First-principles data

Within r2SCAN, TaRhPt2 [P4/mmm] (remark: doubtful) is found to have a ρ_0λ within the basal plane of 40.99 10⁻¹⁶ Ω m².

Within PBEsol, Sc2Te2Se [Cc] (+4.5% shear, axes [010] and [001]) is found to have a calculated bandgap energy of 0.30 eV.

Lu4Au3Li [P4/mmm] was studied in r2SCAN, where its frequency of the lowest Γ-point optical mode (negative values denote imaginary frequencies) equals 36.89 cm-1.

V4Te7Se [P3m1] was studied in HSEsol (remark: doubtful: it includes the strain energy of another functional's geometry), where its mixing energy relative to VTe2 and VSe2 in the P-3m1 structure equals -10.09 meV atom⁻¹.